{"compound": "Cd4HgSeTe4", "space_group": "Cm", "system": "(010) facet, 6.8 Å film", "method": "hybrid DFT (HSE06)", "electron affinity [eV]": 3.70}
{"compound": "CuH", "space_group": "P63mc", "system": "(11-20) surface, 8.5 Å film", "method": "hybrid DFT (HSE06)", "electron affinity [eV]": 3.48}
{"compound": "BaCdS2", "space_group": "Pnma", "system": "(001) facet, 6.9 Å film", "method": "DFT (LDA)", "electron affinity [eV]": 3.87}
{"compound": "Pb2GeBr6", "space_group": "P-31m", "system": "two-dimensional crystal, 2 layers", "method": "HSE03", "electron affinity [eV]": 3.94}
{"compound": "P2S3", "space_group": "Pmn21", "system": "two-dimensional crystal, 4 layers", "method": "PBEsol+D3(BJ)", "electron affinity [eV]": 3.73}
{"compound": "BiSF", "space_group": "Pnma", "system": "sheet, 2 layers", "method": "r2SCAN+D3(BJ)", "electron affinity [eV]": 3.90}
{"compound": "Rb2CdCl2Br2", "space_group": "I4/mmm", "system": "(001) facet, 8.4 Å film", "method": "DFT (r2SCAN)", "electron affinity [eV]": 2.68}
{"compound": "MgHg2Se3", "space_group": "Imm2", "system": "(010) facet, 12.9 Å film", "method": "DFT (LDA)", "electron affinity [eV]": 5.07}
{"compound": "Ba4SiCl4", "space_group": "C2/m", "system": "(010) facet, 9.3 Å film", "method": "DFT (r2SCAN)", "electron affinity [eV]": 1.66}
{"compound": "La4Bi2AsN2", "space_group": "C2/m", "system": "(010) facet, 8.3 Å film", "method": "DFT (r2SCAN)", "electron affinity [eV]": 2.73}
{"compound": "Th2S2SeH2", "space_group": "R-3m", "system": "sheet, 1 layer", "method": "rVV10", "electron affinity [eV]": 4.62}
{"compound": "Pb5STe4", "space_group": "R-3m", "system": "(11-20) facet, 4.5 Å film", "method": "DFT (PBEsol)", "electron affinity [eV]": 3.54}
{"compound": "WN2", "space_group": "P6422", "system": "(10-11) facet, 15.8 Å film", "method": "rev-vdW-DF2", "electron affinity [eV]": 5.29}
{"compound": "KCuO2", "system": "(100) film, about 9 Å thick, with Na for the outermost K", "method": "DFT (PBEsol)", "electron affinity [eV]": 4.28}
{"compound": "HgZnS2", "space_group": "Pmc21", "system": "(010) surface, 20.7 Å film", "method": "vdW-DF-C09", "electron affinity [eV]": 4.61}
{"compound": "GaF3", "system": "(10-10)-oriented film, about 7 Å thick, with Cl for the outermost F", "method": "DFT (PBEsol)", "electron affinity [eV]": 4.65}